## a-InGaZnO4 (cooling rate 270 K/ps), Ga atom (bonded to 4 O; 3.22 Å from the defect) at an O vacancy holding one H (charge +1; as H on metal; the missing O was bonded to 1 In, 1 Ga and 1 Zn; nearest metals Ga at 1.8 Å, Zn at 1.9 Å, In at 2.2 Å, Zn at 3.2 Å and Ga at 3.2 Å)
DFT (r2SCAN) results
remark: not checked against measurements; a learned potential made the glass; without the cell's charged background, about 0.2 eV higher per unit of positive charge; with the core hole its sign may differ
initial-state chemical shift of the Ga 1s binding energy from its mean in the defect-free film: 0.33 eV
initial-state Ga 1s core-level shift (CLS) from the same atom's binding energy in the pristine structure: 0.03 eV